compound & method & d(Pt–N) of the new bond in the first product [Å] & Mayer bond index for the Pt-N bond formed in the first product & Hirshfeld atomic charge of platinum in product 1 [e] & H-Cl distance (new bond, second product) [Å] & Mayer bond order of the new H-Cl bond in the second product \\
\hline
protonolysis reaction PtCl₂(CO)₂ + (CH₃)₂NNH₂ → Pt(CH₃N(CH₃)NH)Cl(CO)₂ + HCl in the gas phase & ωB97X-D3(BJ) & 1.97 & 0.83 & 0.34 & 1.28 & 0.99 \\